Calculated properties

r2SCAN run on ScGeSb3Te7 [P3m1], Cl substituting for Te (site 6 of 7), 1 in 28 finished: calculated widest gap near the Fermi level = 0.298 eV, calculated gap between filled and empty levels = 0.000 eV
MACE-MPA-0 (machine-learned potential) run on CoMo₄Ta₅ [P4/mmm] finished: formation energy = -0.18 eV/atom
HSE12s run on Rh₇Nb₃ [C2/m], (100) surface, 20.6 Å film finished: density of states within about 0.2 eV of the Fermi level = 0.518 states/eV per atom
HSE06 run on LiBSe₂ [I4̄2d] finished: calculated band gap = 2.81 eV
PBEsol run on TaHfC₂ [R3̄m], neutral vacancy on the Hf sublattice (VHf), 28-atom cell, from the pure elements finished: formation energy = 6.60 eV
PBEsol run on IrBaGe [P4/nmm], (100) surface, 10.5 Å film finished: calculated band gap = 0.00 eV
HSE06 run on SnTeS₄, substitutional Ta impurity at the Sn site (TaSn) in a sheet, 1 in 12 finished: calculated gap between filled and empty levels = 0.706 eV, net spin moment of the cell = 1 μB, largest spin moment on one atom = 0.342 μB
r2SCAN run on Cd2OS [Cmc21], (110) surface, 3.5 Å film finished: electron affinity = 3.88 eV